{"formula": "the Σ41 (910)[001] symmetric tilt grain boundary in bcc Ta", "xc": "r2SCAN", "remark": "a lower structure may exist", "nearest-neighbour Ta–Ta spacing (minimum) [Å]": 2.65}